rhombohedral KNbO3 (R3m), +2% biaxial strain in the (11-20) plane, other dimensions held by r2SCAN meta-GGA => average distance from each atom to its closest neighbor 2.058 Å, shortest bond length from O to its first coordination sphere 1.871 Å, first-shell O bond distance (max.) 2.246 Å
CaLa2Se3 (P-3m1), on the lattice of BaLa2Se3 by r2SCAN meta-GGA => average distance from each atom to its closest neighbor 3.087 Å, average of the 6 shortest interatomic distances from the Ca site 3.103 Å
RbAuS (#63), lattice fixed to that of CsAuS by r2SCAN meta-GGA => average distance from each atom to its closest neighbor 2.719 Å, average of the 13 shortest interatomic distances from the Rb site 3.847 Å
In2Al2P3As (#160), under uniaxial strain of +2% in the [0001] direction, other dimensions fixed by r2SCAN meta-GGA => average distance from each atom to its closest neighbor 2.463 Å, shortest bond length from In to its first coordination sphere 2.531 Å, first-shell In bond distance (max.) 2.596 Å
AuPS2 (#8), under uniaxial strain of +2.4% in the [001] direction, other dimensions fixed by HSE06+D3 => average distance from each atom to its closest neighbor 2.083 Å, shortest bond length from S to its first coordination sphere 1.924 Å, first-shell S bond distance (max.) 2.105 Å
MgLuNS (#123), lattice fixed to that of MgScNS by r2SCAN meta-GGA => average distance from each atom to its closest neighbor 2.370 Å, average of the 6 shortest interatomic distances from the Lu site 2.431 Å
Mo3AlCN (#164), lattice fixed to that of Ti3AlCN by r2SCAN meta-GGA => average distance from each atom to its closest neighbor 2.223 Å, average distance from the Mo site to its first coordination shell 2.143 Å
titanium orthosilicate (#65), +1.5% shear deformation between [010] and [001] by r2SCAN meta-GGA => average distance from each atom to its closest neighbor 1.818 Å, shortest bond length from O to its first coordination sphere 1.799 Å, first-shell O bond distance (max.) 1.997 Å
2H-tungsten(IV) selenide, +4.5% shear deformation between [11-20] and [0001] by HSE06+D3 => average distance from each atom to its closest neighbor 2.512 Å, shortest bond length from W to its first coordination sphere 2.512 Å, first-shell W bond distance (max.) 2.516 Å
NbCu (#63), lattice fixed to that of NbIr by GGA-PBEsol => average distance from each atom to its closest neighbor 2.665 Å, average of the 11 shortest interatomic distances from the Cu site 2.760 Å
zinc-blende BeSe (F-43m), +1.12% shear strain between [001] and [110] by r2SCAN meta-GGA => average distance from each atom to its closest neighbor 2.231 Å, shortest bond length from Se to its first coordination sphere 2.231 Å, first-shell Se bond distance (max.) 2.244 Å
Hf3NbC4 (#221), lattice fixed to that of Hf3ZrC4 by r2SCAN meta-GGA => average distance from each atom to its closest neighbor 2.329 Å, average of the 6 shortest interatomic distances from the Nb site 2.329 Å
In3Ga2As2Bi3 (R3m), on the lattice of In3Ga2As2Sb3 by r2SCAN meta-GGA => average distance from each atom to its closest neighbor 2.608 Å, average of the 4 shortest interatomic distances from the Bi site 2.745 Å
Sc2GaN3 (P-3m1), +1% biaxial strain in the (0001) plane, other dimensions held by r2SCAN meta-GGA => average distance from each atom to its closest neighbor 2.212 Å, shortest bond length from N to its first coordination sphere 2.182 Å, first-shell N bond distance (max.) 2.255 Å
Ti3In (#139), under uniaxial strain of +2% in the [001] direction, other dimensions fixed by r2SCAN meta-GGA => average distance from each atom to its closest neighbor 2.865 Å, shortest bond length from Ti to its first coordination sphere 2.865 Å, first-shell Ti bond distance (max.) 3.018 Å
Co2NiSn4 (#166), lattice fixed to that of Co2AgSn4 by r2SCAN meta-GGA => average distance from each atom to its closest neighbor 2.629 Å, average of the 8 shortest interatomic distances from the Ni site 2.687 Å
Pt4Pd3Si (I4/mmm), +1.12% shear strain between [110] and [001] by r2SCAN meta-GGA => average distance from each atom to its closest neighbor 2.677 Å, shortest bond length from Pt to its first coordination sphere 2.645 Å, first-shell Pt bond distance (max.) 2.840 Å
osmium tetraphosphide (#20), lattice fixed to that of FeP4 by HSE06 hybrid DFT => average distance from each atom to its closest neighbor 2.141 Å, average of the 6 shortest interatomic distances from the Os site 2.281 Å
Ba2TiOS3 (#71), lattice fixed to that of Ba2HfOS3 by r2SCAN meta-GGA => average distance from each atom to its closest neighbor 2.556 Å, average of the 2 shortest interatomic distances from the Ti site 2.071 Å
tetragonal calcium wolframate, +1.5% shear deformation between [001] and [110] by r2SCAN meta-GGA => average distance from each atom to its closest neighbor 1.894 Å, shortest bond length from Ca to its first coordination sphere 2.421 Å, first-shell Ca bond distance (max.) 2.484 Å
PbSi3CGe3 (Amm2), +2.25% biaxial strain in the (010) plane, other dimensions held by r2SCAN meta-GGA => average distance from each atom to its closest neighbor 2.268 Å, shortest bond length from Si to its first coordination sphere 1.961 Å, first-shell Si bond distance (max.) 2.184 Å
AsH (Cm) by rev-vdW-DF2 (remark: doubtful) => average distance from each atom to its closest neighbor 1.538 Å, length of lattice vector a 7.753 Å, b 3.702 Å, cell parameter along the c axis 4.579 Å, average distance from the As site to its first coordination shell 1.538 Å
NdHI2 (#194), +0.75% shear deformation between [11-20] and [0001] by rVV10 => average distance from each atom to its closest neighbor 2.819 Å, shortest bond length from I to its first coordination sphere 3.237 Å, first-shell I bond distance (max.) 3.241 Å
AlIn3NP3 (#8), +2.4% shear deformation between [100] and [010] by r2SCAN meta-GGA => average distance from each atom to its closest neighbor 2.256 Å, shortest bond length from P to its first coordination sphere 2.372 Å, first-shell P bond distance (max.) 2.574 Å